Simulation summary

Compound & Space group & Case & Functional & Remark & Surface energy [J/m2] \\
\hline
(010) Y₃C surface & Immm & 7.4 Å thick film & HSE & doubtful: it includes the strain energy of another functional's geometry & 0.8 \\
CsK2AsO4 & I-42m & (100) surface, 12.7 Å film & HSE03 & doubtful: it includes the strain energy of another functional's geometry & 0.3 \\
(111) Cu₂P surface & Fm-3m & 6.2 Å thick film & DFT-LDA & doubtful: it includes the strain energy of another functional's geometry & 1.0 \\
Mg3PdAl3Ge2 & P-62m & (10-10) surface, 17.5 Å film & PET-OMat-S (machine-learned potential) & - & 0.8 \\
(100) SnSrS₂ surface & Pmn2₁ & 10.4 Å thick film & HISS & doubtful: it includes the strain energy of another functional's geometry & 0.6 \\
(11-20) Sb₄Te₃ surface & R-3m & 8.6 Å thick film & BEEF-vdW & - & 0.4 \\
(010) Y₆C₂NTe₃ surface & C2/m & 11.3 Å thick film & SOGGA & doubtful: it includes the strain energy of another functional's geometry & 1.3 \\
(100) In₇Ir₂Ca surface & I4/mmm & 6.8 Å thick film & HSE & doubtful: it includes the strain energy of another functional's geometry & 0.9 \\
(100) WTa₁₀ surface & C2/m & 17.5 Å thick film & EAM (force field) & - & 2.5 \\
(11-20) InAuSc surface & P6₃/mmc & 9.5 Å thick film & r2SCAN+SOC & doubtful: it includes the strain energy of another functional's geometry & 1.2 \\
(100) AgAuMg₂Ba surface & I4mm & 6.7 Å thick film & r2SCAN+SOC & - & 0.7 \\
Mn6Ge2P & P-62m & (10-10) surface, 21.9 Å film & MACE-MPA-0 (machine-learned potential) & - & 1.6 \\